Simulation summary

- triclinic C22H30MgN4O12 in #2: r2SCAN+rVV10 nearest neighbours (H–O) 0.98 Å, nearest neighbours (N–H) 1.02 Å, nearest neighbours (H–C) 1.08 Å, nearest neighbours (C–O) 1.23 Å, nearest neighbours (C–C) 1.39 Å, nearest neighbours (Mg–O) 2.05 Å
- Ag8InGa2 in C2/m: r²SCAN nearest neighbours (Ag–Ga) 2.79 Å, nearest neighbours (Ag–In) 2.90 Å
- Y2AgAu3Zn4 in P-4m2: r²SCAN nearest neighbours (Au–Zn) 2.51 Å, nearest neighbours (Ag–Zn) 2.60 Å, nearest neighbours (Y–Au) 3.11 Å
- C11H18N4S3 in P21: r2SCAN+rVV10 nearest neighbours (C–H) 1.09 Å, nearest neighbours (C–N) 1.31 Å, nearest neighbours (C–S) 1.68 Å